Calculations on an O atom (bonded to 3 In and 1 Zn; 2.52 Å from the defect) at an O vacancy holding one H (charge -1; as H on metal; the missing O was bonded to 2 In, 1 Ga and 1 Zn; nearest metals In at 2.1 Å, Ga at 2.1 Å, Zn at 2.2 Å, In at 2.3 Å and Zn at 3.3 Å) in InGaZnO4 (amorphous) with r2SCAN (remark: not checked against measurements; a learned potential made the glass; it may ionize in a larger cell; metals trap two of the electrons, and in HSE06 such forms are almost never as stable as charge +1; without the cell's charged background, about 0.2 eV higher per unit of positive charge; with the core hole its sign may differ) yield a ΔEB(O 1s, initial state) with respect to the pristine-film O average of 0.01 eV and an O 1s binding energy shift in the initial-state approximation, relative to the same atom without the defect of -0.24 eV.